Calculated properties

r2SCAN+rVV10 run on monoclinic CsCaMnCl6(100) surface (C2), 6.9 Å film finished: largest spin moment on one atom = 3.670 μB
GGA-PBEsol run on Rb2CuCl2Br2 (Cmce), (110) surface, 9.8 Å film finished: largest spin moment on one atom = 0.472 μB